Simulation summary

As3Ga4N (space group P-43m, no. 215) | RPBE | mixing energy relative to GaN and GaAs in the F-43m structure 199 meV atom⁻¹
As2Ga3N (space group I-4m2, no. 119) | MACE-MPA-0 (machine-learned potential) (remark: doubtful: the cell and its end members may not have kept one structure) | mixing energy relative to GaN and GaAs in the F-43m structure 230.1 meV atom⁻¹